We ran PBEsol on tetragonal PdPt3Hg4 (No. 123) and found that its volume is 17.1 Å³/atom.

When half-Heusler HfIrSb is calculated with r2SCAN, the density is 13.13 g/cm³, the energy above competing phases is -277 meV/atom and the cohesive energy is 6.40 eV/atom.

When RbLa4InTe4 (P2/m) is calculated with PBEsol, the density is 5.92 g/cm³, the energy above competing phases is 84 meV/atom and the states at Fermi level is 0.37 per eV per atom.

We ran r2SCAN on Sr3ScAlN4 (Pnna) and found that its net magnetic moment is 0.00 μB/atom.

When the cubic LuMgNi4(111) surface (No. 216) is calculated with r2SCAN (remark: on the second side of (111), with the saddle 0.90 eV below the gas), the barrier to splitting gaseous NH3 in r2SCAN is 0.00 eV.

We ran r2SCAN+rVV10 on the monoclinic SrScC3(001) surface (No. 12) and found that its surface energy is 0.29 J/m2.

We ran the RPA on parting layers (on PBEsol's orbitals, with r2SCAN+rVV10's spacing and relaxation) on trigonal CaRe2O8 (No. 164) and found that its exfoliation energy by the RPA is 15.9 meV/Å².

When Ta2O5 (phase not stated) is measured, the shear modulus is 58 GPa (effective C44 of textured sputtered film, surface acoustic waves) and the Young's modulus is 116 GPa (film, ion-beam sputtered, 150 nm on fused silica, nanoindentation continuous stiffness). When Ta2O5 (C2/m) is calculated with r2SCAN, the shear modulus is 67 GPa and the Young's modulus is 170 GPa.

We ran r2SCAN on tetragonal Ba3Nb4O13 (No. 123) and found that its net magnetic moment is 0.00 μB/atom.

When the Ag interstitial (Ag_i) in orthorhombic In4SnSe2S6 (No. 51) is calculated with r2SCAN+rVV10, the volume that one added Ag atom takes up is 17.2 Å³ and the change of the cell's net moment with one Ag atom added is 0.00 μB.

We ran r2SCAN on the cubic SrLaAlTiO6(210) surface (No. 216) and found that its surface energy is 1.70 J/m2.

We ran r2SCAN on trigonal MgPt2Al2 (No. 164) and found that its density is 9.36 g/cm³, its energy above competing phases is 35 meV/atom, its cohesive energy is 5.03 eV/atom and its states at Fermi level is 0.31 per eV per atom.

When monoclinic BaBiO3 (No. 6) is calculated with r2SCAN, the theoretical band gap is 0.00 eV.

Experiment gives SrRuO3 (Pnma) a saturation moment per atom of 0.28 μB (orthorhombic perovskite). When orthorhombic SrRuO3 is calculated with r2SCAN, the net magnetic moment is 0.40 μB/atom.

We ran r2SCAN+rVV10 on Cs2Cd3S4 (Ccce) and found that its density is 4.65 g/cm³, its energy above competing phases is -39 meV/atom and its cohesive energy is 3.05 eV/atom.

We ran r2SCAN on monoclinic SrLa2TaS6Cl (No. 4) and found that its volume is 25.8 Å³/atom.